(0001)-oriented hexagonal Pd<sub>3</sub>Cu surface in P6<sub>3</sub>/mmc, 11.1 Å thick film by PBEsol+SOC → work function Φ 5.26 eV
(101)-oriented tetragonal U<sub>2</sub>SbN<sub>2</sub> surface in I4/mmm, 7.3 Å thick film by DFT (LDA) → work function Φ 2.52 eV
MgNi2Ga in P4/mmm, (110) surface, 6.2 Å film by MS-PBEl → work function Φ 4.38 eV
AuGeTe<sub>4</sub>, (100)-oriented film, around 10 Å in thickness, indices relative to the ordered structure's axes, outermost Te exchanged for Se by DFT-r2SCAN → work function Φ 5.59 eV
(100)-oriented tetragonal PtNi<sub>4</sub>Cu<sub>4</sub> surface in I4/mmm, 15.2 Å thick film by DFT-PBEsol → work function Φ 4.59 eV
(001)-oriented tetragonal YRu<sub>4</sub>P<sub>2</sub> surface in P4<sub>2</sub>/mnm, 3.7 Å thick film by DFT-r2SCAN → work function Φ 4.23 eV
monoclinic RuTlOCl<sub>4</sub> in C2/m, two-dimensional crystal, 1L by DFT-r2SCAN → work function Φ 6.80 eV
(110)-oriented tetragonal molybdenum(IV) oxide surface, 9.8 Å thick film by DFT-r2SCAN → work function Φ 4.22 eV [measured: MoO2 (P21/c): work function 5.9 eV (photoemission spectroscopy)]
(100)-oriented tetragonal ZrTaAg surface in P4/nmm, 6.8 Å thick film by DFT-r2SCAN → work function Φ 3.66 eV
Y3Co2 in P-3m1, (10-10) surface, 11.9 Å film by DFT-HSE06 → work function Φ 3.22 eV
(110)-oriented tetragonal RhCo surface in I4<sub>1</sub>/amd, 9.0 Å thick film by DFT (LDA) → work function Φ 4.84 eV
MnRh5In4 in P4/mmm, (101) surface, 12.4 Å film by DFT-PBEsol → work function Φ 4.00 eV
Zn7Al in I4/mmm, (100) surface, 7.7 Å film by HISS → work function Φ 4.43 eV
(001)-oriented orthorhombic Ti<sub>2</sub>NbCo<sub>3</sub> surface in Imma, 17.6 Å thick film by MS-PBEl → work function Φ 4.13 eV
(110)-oriented tetragonal Rh<sub>4</sub>Pt<sub>5</sub>Zn surface in P4/mmm, 5.8 Å thick film by DFT-PBEsol → work function Φ 5.39 eV
Cu<sub>2</sub>ZrS<sub>3</sub>, point defect I<sub>S</sub> (next to 2 Cu and 2 Zr) in a sheet, substituted fraction x = 1/18 by DFT-r2SCAN (remark: doubtful) → work function Φ 4.54 eV
NbMo<sub>2</sub>Se<sub>6</sub>, point defect V<sub>Se</sub><sup>0</sup> (next to 3 Mo) in a sheet, 27-atom host supercell by DFT-HSE06 (remark: doubtful) → work function Φ 5.71 eV
(110)-oriented tetragonal Mg<sub>5</sub>PdCu<sub>4</sub> surface in P4/mmm, 6.6 Å thick film by DFT-HSE06 → work function Φ 3.95 eV
(001)-oriented monoclinic Ti<sub>2</sub>Nb<sub>3</sub>N<sub>5</sub> surface in C2/m, 14.5 Å thick film by r²SCAN+D3(BJ)-ATM → work function Φ 3.18 eV
ScAu, (110)-oriented film, approximately 14 Å thick by MS-PBEl → work function Φ 3.57 eV
AuSn in Pnma, (100) surface, 4.3 Å film by r²SCAN+rVV10 → work function Φ 4.48 eV
Tb2BiO2 in I4/mmm, (100) surface, 5.8 Å film by DFT-HSE06 (remark: doubtful: this k-mesh is coarse for a metal) → work function Φ 3.00 eV
V2WSi2, (100) film, about 10 Å thick (on the ordered crystal's own axes), with Ta for the outermost V by DFT-HSE06 → work function Φ 4.40 eV
La2Zr3Zn2, (11-20) film, about 8 Å thick (on the ordered crystal's own axes) by DFT-r2SCAN → work function Φ 3.33 eV
CoNi2Al4 in C2/m, (100) surface, 13.1 Å film by DFT-r2SCAN (remark: doubtful: the k-mesh, or the interpolation on it, may be too coarse) → work function Φ 4.32 eV
Sc2PdCu2, (110) film, about 12 Å thick (on the ordered crystal's own axes), with Ag for the outermost Cu by HSE12 → work function Φ 4.02 eV
Ti2Co, (001) film, about 10 Å thick ({100} on the underlying cubic axes), with Nb for the outermost Ti by DFT-PBEsol (remark: doubtful) → work function Φ 4.50 eV
(001)-oriented monoclinic MnNi<sub>3</sub>Ga surface in C2/c, 8.2 Å thick film by DFT-r2SCAN (remark: doubtful) → work function Φ 4.73 eV
(001)-oriented monoclinic IrSbP surface in P2<sub>1</sub>/c, 11.5 Å thick film by DFT-PBEsol → work function Φ 4.75 eV
(100)-oriented tetragonal HfNbPd surface in P4/nmm, 5.1 Å thick film by DFT-PBEsol → work function Φ 3.84 eV
(001)-oriented orthorhombic Sc<sub>3</sub>GeS<sub>2</sub> surface in Immm, 5.6 Å thick film by DFT-r2SCAN → work function Φ 2.71 eV
(001)-oriented monoclinic Ti<sub>8</sub>ZnSb<sub>2</sub> surface in C2/m, 12.7 Å thick film by DFT (LDA) → work function Φ 3.83 eV